Simulation summary

In experiments on ZrSi (Pnma), the formation enthalpy is -37 kcal/mol (FeB type, 298 K). With PBE, we obtain for FeB-type zirconium monosilicide a ΔHf of -0.9 eV atom⁻¹.
When LaTe (Fm-3m) is measured, the formation enthalpy is -279.2 kJ/mol (298 K, Knudsen effusion mass spectrometry). With vdW-DF3-opt2, we obtain for rocksalt lanthanum monotelluride a ΔHf of -1.6 eV atom⁻¹.
Calculations on Rb8Pd3Sb8 in C2/m with r²SCAN+rVV10 yield a ΔHf of -0.5 eV atom⁻¹.
Calculations on Ba3Dy4O9 in No. 190 with r2SCAN yield a ΔHf of -3.4 eV atom⁻¹.
Calculations on HfTa2W2C5 in No. 156 with r2SCAN yield a ΔHf of -0.5 eV atom⁻¹.
Calculations on LiYbBi in No. 62 with r²SCAN+rVV10 yield a ΔHf of -0.9 eV atom⁻¹.
With r2SCAN, we obtain for Na8Zn2Tl3In3 in No. 160 a ΔHf of -0.1 eV atom⁻¹.
Calculations on spinel MgV2O4 in No. 227 with r²SCAN+rVV10 yield a ΔHf of -2.8 eV atom⁻¹.
Calculations on MoAl5 in No. 167 with r2SCAN yield a ΔHf of -0.3 eV atom⁻¹.
Calculations on YZrN in R-3m (no spin) with rev-vdW-DF2 yield a ΔHf of -1.2 eV atom⁻¹.
Calculations on Li2HfTeO6 in No. 146 with r2SCAN yield a ΔHf of -2.3 eV atom⁻¹.
Calculations on Co2O2(SO4)·3H2O in No. 15 with r²SCAN+rVV10 yield a ΔHf of -1.2 eV atom⁻¹.